First-principles data

- purple gold (AuAl₂), Ni_Al center, site fraction 1/16: LDA (remark: doubtful: it includes the strain energy of another functional's geometry) ΔE_sub 1.4 eV
- Mg₃La₄Y (P4/mmm, no. 123), (110) facet, 8.2 Å thick: HSEsol density of states N(E) averaged over approximately EF ± 0.2 eV 0.992 states/eV per atom
- Ge₄Si₅C₃ (P3m1, no. 156), neutral V_C center (site 2 of 3), 36-atom host supercell: r²SCAN displacement d_max of the most displaced host atom 0.339 angstrom
- ZrTiMo₂C₄ (C2/m, no. 12), (010) facet, 7.7 Å thick: GGA-PBEsol mean NN distance 2.075 angstrom, film thickness measured between the outermost atomic centers 6.243 angstrom, minimum nearest-neighbour distance 1.972 angstrom
- Cu4AlGa3Te8 (C2): GGA-PBEsol volume per atom 27 A^3/atom
- Mo₂S₃Te (P2/m, no. 10), sheet, 3 layers thick: HSE06+D3 (remark: doubtful) E_vac − E_CBM 4.6 eV
- W₂Nb₂V₃CrC₆ (Pm, no. 6): GGA-PBEsol formation energy -0.4 eV/atom
- double perovskite Bi₂MnNiO₆ (P2₁/c, no. 14), Sn_Bi center, site fraction 1/8: BEEF-vdW (remark: doubtful: the moment doesn't fit the electron count, so bands are partly filled on this k-mesh) theoretical largest gap near EF 0.524 eV, theoretical HOMO-LUMO energy gap ΔEHL 0.000 eV
- Y₂ZrN₃ (I4/mmm, no. 139), neutral Oᵢ center, 30-atom host supercell: GGA-PBEsol density of states N(E) averaged over approximately EF ± 0.4 eV 0.140 states/eV per atom
- ZrTi₄Ir (C2/m, no. 12), (100) facet, 16.1 Å thick: GGA-PBEsol work function Φ 3.5 eV
- ScPd₅In₂ (I4/mmm, no. 139): HSE06 density of states N(E) averaged over approximately EF ± 0.4 eV 0.250 states/eV per atom
- copper: r2SCAN+rVV10 density of states N(E) averaged over approximately EF ± 0.4 eV 0.284 states/eV per atom
- W₂Ga₂Al₇, (010) film, thickness: approx. 12 Å, indexing: ordered cell, substitution: Cd for outermost Ga: HSE06 density of states N(E) averaged over approximately EF ± 0.2 eV 0.356 states/eV per atom
- CeNiB₄ (I4/mmm, no. 139), neutral V_Ce center (21-fold site), 24-atom host supercell: r2SCAN+rVV10 density of states N(E) averaged over approximately EF ± 0.4 eV 0.906 states/eV per atom
- Cu4MoSO10 (Cm): GGA-PBEsol volume per atom 13 A^3/atom
- Cd8Te3Se4S (Cm): SevenNet-l3i5 (machine-learned potential) transverse sound velocity vt of the polycrystalline aggregate 1.513 km/s, ΘD (elastic) 160.2 K
- BaSrPtO3 (C2/m), (100) surface, 12.9 Å film: r²SCAN E_vac − E_VBM 2.2 eV
- Fe4NiAl3 (Cmmm): HISS density of states N(E) averaged over approximately EF ± 0.4 eV 0.271 states/eV per atom, degree of spin polarisation around EF -21.71 %, maximum local spin moment 2.821 μB
- Ag₂Nb₃Se₆Te (Amm2, no. 38), (010) facet, 15.2 Å thick: HSE06 theoretical band gap 0.0 eV
- HfTaS2Se2 (P3m1), Cl substituting for S (next to 3 Hf), 1 in 8: optB88-vdW density of states N(E) averaged over approximately EF ± 0.4 eV 0.425 states/eV per atom
- Y₂PdAu₃Al₄ (P4̄m2, no. 115), Fe_Pd center, site fraction 1/4: HSE06 density of states N(E) averaged over approximately EF ± 0.4 eV 0.382 states/eV per atom, degree of spin polarisation around EF 1.75 %, total spin moment ms of the cell 2.846 μB, maximum local spin moment 3.226 μB
- Ag₇Cu (I4/mmm, no. 139), neutral Oᵢ center, 32-atom simulation cell, Ag-rich chemical potentials: BEEF-vdW (remark: doubtful: it includes the strain energy of another functional's geometry) ΔEf 0.5 eV
- Y₃Co₂Ni (P4/mmm, no. 123), (110) facet, 7.0 Å thick: GGA-PBEsol work function Φ 3.6 eV
- Sc₃Zn₄SnSi (P6̄, no. 174): r²SCAN transverse sound velocity vt of the polycrystalline aggregate 3.350 km/s, ΘD (elastic) 423.8 K
- SrV2O5 (Pmmn), Fe substituting for V, 1 in 8: vdW-DF2 (remark: doubtful: the moment doesn't fit the electron count, so bands are partly filled on this k-mesh) theoretical HOMO-LUMO energy gap ΔEHL 0.000 eV
- Ta₂TiO₆ (C2/m, no. 12), N_O center (site 4 of 5), doped with 8.33% nitrogen: GGA-PBEsol density of states N(E) averaged over approximately EF ± 0.4 eV 0.485 states/eV per atom, degree of spin polarisation around EF 9.01 %, total spin moment ms of the cell 0.751 μB, maximum local spin moment 0.323 μB
- Co₄Pd (P3̄m1, no. 164), (101̄0) facet, 8.8 Å thick: r²SCAN E_surf 1.9 J m-2
- LaPdGe₂Si (I4mm, no. 107), (100) facet, 4.4 Å thick: HSE12s theoretical band gap 0.0 eV
- Ge₁₁Si₅ (Cm, no. 8): HSE06 theoretical largest gap near EF 1.046 eV, theoretical HOMO-LUMO energy gap ΔEHL 1.046 eV
- Au₄Cu₃ (I4/mmm, no. 139): GGA-PBEsol minimum optical phonon frequency ω_min at the Γ point (imaginary modes negative) 51.35 cm-1
- MgMnSn₄ (Fmmm, no. 69), Cu_Mn center, site fraction 1/4: GGA-PBEsol ΔE_sub 0.2 eV
- CaIn2Ge2 (P-3m1): GGA-PBEsol formation energy -0.3 eV/atom